According to LDA, Mg2BeCd3Se6 (P3m1, No. 156) has a hole effective mass (harmonic mean over directions) of 0.289 m₀.